Computed values

We ran PBEsol on ordered Co3Si1.5Ge0.5 (Cm, No. 8) and found that its calculated energy gap is 0.00 eV.

We ran PBEsol+SOC on the point defect Co_In in chalcopyrite silver indium diselenide (I-42d, No. 122) (1 in 8) (remark: doubtful: the moment doesn't fit the electron count, so bands are partly filled on this k-mesh) and found that its M_tot per cell is 2.647 μB, its maximum atom-resolved spin moment is 2.004 μB and its largest single-atom μ_orb (magnitude) is 0.160 μB.

When ordered Mg0.25Zn0.75HfN2 (C2, No. 5) is calculated with SevenNet-0+D3(BJ) (machine-learned potential), the transverse sound velocity vt of the polycrystalline aggregate is 2.599 km/s and the ΘD (elastic) is 363.2 K.

When Ag2SiSe3 (Cmc2_1, No. 36) is calculated with PBEsol, the mh* (harmonic average over directions) is 0.609 mₑ, the isotropic shear modulus μ (Hill approximation) is 14.74 GPa, the Hill Young's modulus EH is 40.49 GPa, the VRH Poisson's ratio is 0.374 and the polycrystalline P-wave velocity is 3.626 km/s.

When Pd2Y7Se2 (Imm2, No. 44) is calculated with rev-vdW-DF2, the D(E) averaged from about 0.4 eV below to about 0.4 eV above EF is 0.915 states/eV per atom.

When the (110) facet of AuRhMg2 (P4/mmm, No. 123) (9.1 Å film) is calculated with r²SCAN+D3(BJ)-ATM, the surface energy σ is 1.48 J/m^2.

When the point defect H_i⁰ in lithium hexafluorohafnate (P-31m, No. 162) (27-atom cell) is calculated with r²SCAN, the M_tot per cell is 1 μB.

When Cd substituting for V in scheelite-type LuVO4 (I41/a) (1 in 4) is calculated with mBEEF, the M_tot per cell is 3 μB and the maximum atom-resolved spin moment is 0.643 μB.

When the point defect Ti_Np in NpSi3 (P4/mmm, No. 123) (1 in 8) is calculated with r²SCAN, the D(E) averaged from about 0.4 eV below to about 0.4 eV above EF is 0.672 states/eV per atom, the spin polarization ratio near the Fermi energy is 7.19 %, the M_tot per cell is 3.051 μB and the maximum atom-resolved spin moment is 3.011 μB.

We ran r²SCAN on an isolated sheet of ordered W0.6Mo0.4S1.4Se0.6 (Cm, No. 8) (1 layer) (remark: doubtful: it includes the strain energy of another functional's geometry) and found that its formation energy per atom is -0.86 eV atom⁻¹.

When the (100) facet of BiTi2Zr2Sb (I4mm, No. 107) (7.9 Å film) is calculated with LDA, the calculated energy gap is 0.00 eV.

We ran HSE06 on the point defect Te_i⁰ in Y8Ge5Te (I-4, No. 82) (28-atom cell) and found that its D(E) averaged from about 0.4 eV below to about 0.4 eV above EF is 0.527 states/eV per atom.